Calculated properties

Within r²SCAN+U, V2HfBa3O9 (C2, monoclinic) (evaluated at temperature T = 600 K) is found to have a cubic anharmonicity of the forces at classical thermal amplitudes as a percentage of the harmonic term of 20, a Γ_4ph as a percentage of Γ_total for heat-carrying phonons of 6 and a coherence contribution to lattice thermal conductivity in percent of 25.

ScIn(PO4)2 (I-4m2) (at 300 K) was studied in DFT-r2SCAN, where its cubic anharmonicity of the forces at classical thermal amplitudes as a percentage of the harmonic term equals 13, its Γ_4ph as a percentage of Γ_total for heat-carrying phonons equals 5 and its coherence contribution to lattice thermal conductivity in percent equals 4.

TiLuO3 perovskite (evaluated at temperature T = 300 K) was studied in r²SCAN+U, where its cubic anharmonicity of the forces at classical thermal amplitudes as a percentage of the harmonic term equals 14, its Γ_4ph as a percentage of Γ_total for heat-carrying phonons equals 10 and its coherence contribution to lattice thermal conductivity in percent equals 11.

Within DFT-r2SCAN, AlH3 (R-3c) (at 600 K) is found to have a cubic anharmonicity of the forces at classical thermal amplitudes as a percentage of the harmonic term of 27, a Γ_4ph as a percentage of Γ_total for heat-carrying phonons of 12 and a coherence contribution to lattice thermal conductivity in percent of 3.

Within r²SCAN+U, Rb2V3O8 (P4bm) (at 300 K) is found to have a cubic anharmonicity of the forces at classical thermal amplitudes as a percentage of the harmonic term of 16, a Γ_4ph as a percentage of Γ_total for heat-carrying phonons of 25 and a coherence contribution to lattice thermal conductivity in percent of 51.

alpha-NaFeO2-type HfSrN2 (evaluated at temperature T = 300 K) was studied in DFT-r2SCAN, where its cubic anharmonicity of the forces at classical thermal amplitudes as a percentage of the harmonic term equals 13, its Γ_4ph as a percentage of Γ_total for heat-carrying phonons equals 14 and its coherence contribution to lattice thermal conductivity in percent equals 4.

Within r²SCAN+rVV10, CoCrSe2 (Pmm2) (at 300 K) is found to have a cubic anharmonicity of the forces at classical thermal amplitudes as a percentage of the harmonic term of 20, a Γ_4ph as a percentage of Γ_total for heat-carrying phonons of 9 and a coherence contribution to lattice thermal conductivity in percent of 0.00.

TiSi2-type Al2Ru (evaluated at temperature T = 300 K) was studied in DFT-r2SCAN, where its cubic anharmonicity of the forces at classical thermal amplitudes as a percentage of the harmonic term equals 11, its Γ_4ph as a percentage of Γ_total for heat-carrying phonons equals 3 and its coherence contribution to lattice thermal conductivity in percent equals 2.

Ruddlesden-Popper Mn2Sr3O7 (evaluated at temperature T = 300 K) was studied in r²SCAN+U, where its cubic anharmonicity of the forces at classical thermal amplitudes as a percentage of the harmonic term equals 14, its Γ_4ph as a percentage of Γ_total for heat-carrying phonons equals 7 and its coherence contribution to lattice thermal conductivity in percent equals 5.

Within r²SCAN+U, NiCaSi2O6 (C2/c, monoclinic) (evaluated at temperature T = 600 K) is found to have a cubic anharmonicity of the forces at classical thermal amplitudes as a percentage of the harmonic term of 19, a Γ_4ph as a percentage of Γ_total for heat-carrying phonons of 12 and a coherence contribution to lattice thermal conductivity in percent of 19.

ordered Ga0.25Al0.75N (Cm, monoclinic) (evaluated at temperature T = 600 K) was studied in DFT-r2SCAN, where its cubic anharmonicity of the forces at classical thermal amplitudes as a percentage of the harmonic term equals 18, its Γ_4ph as a percentage of Γ_total for heat-carrying phonons equals 5 and its coherence contribution to lattice thermal conductivity in percent equals 0.00.

Within r²SCAN+rVV10, AlMgLa3Se7 (P6_3, hexagonal) (evaluated at temperature T = 300 K) is found to have a cubic anharmonicity of the forces at classical thermal amplitudes as a percentage of the harmonic term of 18, a Γ_4ph as a percentage of Γ_total for heat-carrying phonons of 5 and a coherence contribution to lattice thermal conductivity in percent of 11.

Cr5AlSe8 (F-43m, cubic) (evaluated at temperature T = 300 K) was studied in DFT-r2SCAN, where its cubic anharmonicity of the forces at classical thermal amplitudes as a percentage of the harmonic term equals 18, its Γ_4ph as a percentage of Γ_total for heat-carrying phonons equals 4 and its coherence contribution to lattice thermal conductivity in percent equals 2.

B2 IrAl (Pm-3m) (at 600 K) was studied in DFT-r2SCAN, where its cubic anharmonicity of the forces at classical thermal amplitudes as a percentage of the harmonic term equals 19, its Γ_4ph as a percentage of Γ_total for heat-carrying phonons equals 29 and its coherence contribution to lattice thermal conductivity in percent equals 0.00.

La2Mo3O12 (C2/c) (at 300 K) was studied in DFT-r2SCAN, where its cubic anharmonicity of the forces at classical thermal amplitudes as a percentage of the harmonic term equals 14, its Γ_4ph as a percentage of Γ_total for heat-carrying phonons equals 15 and its coherence contribution to lattice thermal conductivity in percent equals 31.

ordered ZnTe0.8S0.2 (Imm2, orthorhombic) (evaluated at temperature T = 300 K) was studied in r²SCAN+rVV10, where its cubic anharmonicity of the forces at classical thermal amplitudes as a percentage of the harmonic term equals 22, its Γ_4ph as a percentage of Γ_total for heat-carrying phonons equals 16 and its coherence contribution to lattice thermal conductivity in percent equals 1.

TiPr2O5 (Pnma, orthorhombic) (evaluated at temperature T = 600 K) was studied in DFT-r2SCAN, where its cubic anharmonicity of the forces at classical thermal amplitudes as a percentage of the harmonic term equals 20, its Γ_4ph as a percentage of Γ_total for heat-carrying phonons equals 10 and its coherence contribution to lattice thermal conductivity in percent equals 27.

Within DFT-r2SCAN, RhInBa3O6 (R-3c, rhombohedral) (evaluated at temperature T = 300 K) is found to have a cubic anharmonicity of the forces at classical thermal amplitudes as a percentage of the harmonic term of 16, a Γ_4ph as a percentage of Γ_total for heat-carrying phonons of 4 and a coherence contribution to lattice thermal conductivity in percent of 6.

MoIn2O6 (P4_2/mnm, tetragonal) (evaluated at temperature T = 300 K) was studied in DFT-r2SCAN, where its cubic anharmonicity of the forces at classical thermal amplitudes as a percentage of the harmonic term equals 16, its Γ_4ph as a percentage of Γ_total for heat-carrying phonons equals 7 and its coherence contribution to lattice thermal conductivity in percent equals 8.

AlZn2O2N (Cmc2_1, orthorhombic) (evaluated at temperature T = 300 K) was studied in DFT-r2SCAN, where its cubic anharmonicity of the forces at classical thermal amplitudes as a percentage of the harmonic term equals 17, its Γ_4ph as a percentage of Γ_total for heat-carrying phonons equals 7 and its coherence contribution to lattice thermal conductivity in percent equals 1.

Ga2CoS4 (I-42m, tetragonal) (evaluated at temperature T = 300 K) was studied in DFT-r2SCAN, where its cubic anharmonicity of the forces at classical thermal amplitudes as a percentage of the harmonic term equals 18, its Γ_4ph as a percentage of Γ_total for heat-carrying phonons equals 6 and its coherence contribution to lattice thermal conductivity in percent equals 1.

Within DFT-r2SCAN, Ga3Na4Si3O12Br sodalite (evaluated at temperature T = 300 K) is found to have a cubic anharmonicity of the forces at classical thermal amplitudes as a percentage of the harmonic term of 15, a Γ_4ph as a percentage of Γ_total for heat-carrying phonons of 18 and a coherence contribution to lattice thermal conductivity in percent of 15.

Within DFT-r2SCAN, Na4SiO4 (P-1, triclinic) (evaluated at temperature T = 600 K) is found to have a cubic anharmonicity of the forces at classical thermal amplitudes as a percentage of the harmonic term of 24, a Γ_4ph as a percentage of Γ_total for heat-carrying phonons of 22 and a coherence contribution to lattice thermal conductivity in percent of 43.

Within r²SCAN+rVV10, ThTe2I2 (C2/m) (at 600 K) is found to have a cubic anharmonicity of the forces at classical thermal amplitudes as a percentage of the harmonic term of 29, a Γ_4ph as a percentage of Γ_total for heat-carrying phonons of 22 and a coherence contribution to lattice thermal conductivity in percent of 19.

GaAgTeSe (I2_12_12_1, orthorhombic) (evaluated at temperature T = 300 K) was studied in r²SCAN+rVV10, where its cubic anharmonicity of the forces at classical thermal amplitudes as a percentage of the harmonic term equals 23, its Γ_4ph as a percentage of Γ_total for heat-carrying phonons equals 31 and its coherence contribution to lattice thermal conductivity in percent equals 20.

ZnInON (Pmc21) (at 600 K) was studied in DFT-r2SCAN, where its cubic anharmonicity of the forces at classical thermal amplitudes as a percentage of the harmonic term equals 28, its Γ_4ph as a percentage of Γ_total for heat-carrying phonons equals 16 and its coherence contribution to lattice thermal conductivity in percent equals 3.

BeLiP (P4/nmm, tetragonal) (evaluated at temperature T = 300 K) was studied in DFT-r2SCAN, where its cubic anharmonicity of the forces at classical thermal amplitudes as a percentage of the harmonic term equals 19, its Γ_4ph as a percentage of Γ_total for heat-carrying phonons equals 15 and its coherence contribution to lattice thermal conductivity in percent equals 3.

Within DFT-r2SCAN, Ag3YP2S8 (C2/c, monoclinic) (evaluated at temperature T = 300 K) is found to have a cubic anharmonicity of the forces at classical thermal amplitudes as a percentage of the harmonic term of 18, a Γ_4ph as a percentage of Γ_total for heat-carrying phonons of 17 and a coherence contribution to lattice thermal conductivity in percent of 36.

Within DFT-r2SCAN, TiNaRbO3 (C2/c, monoclinic) (evaluated at temperature T = 600 K) is found to have a cubic anharmonicity of the forces at classical thermal amplitudes as a percentage of the harmonic term of 24, a Γ_4ph as a percentage of Γ_total for heat-carrying phonons of 26 and a coherence contribution to lattice thermal conductivity in percent of 19.

GaS (C2/m, monoclinic) (evaluated at temperature T = 600 K) was studied in r²SCAN+rVV10, where its cubic anharmonicity of the forces at classical thermal amplitudes as a percentage of the harmonic term equals 24, its Γ_4ph as a percentage of Γ_total for heat-carrying phonons equals 17 and its coherence contribution to lattice thermal conductivity in percent equals 3.

GaMnGd3S7 (P6_3, hexagonal) (evaluated at temperature T = 300 K) was studied in DFT-r2SCAN, where its cubic anharmonicity of the forces at classical thermal amplitudes as a percentage of the harmonic term equals 17, its Γ_4ph as a percentage of Γ_total for heat-carrying phonons equals 5 and its coherence contribution to lattice thermal conductivity in percent equals 11.

Within r²SCAN+U, TiMn2CoO6 (R3, rhombohedral) (evaluated at temperature T = 300 K) is found to have a cubic anharmonicity of the forces at classical thermal amplitudes as a percentage of the harmonic term of 15, a Γ_4ph as a percentage of Γ_total for heat-carrying phonons of 5 and a coherence contribution to lattice thermal conductivity in percent of 5.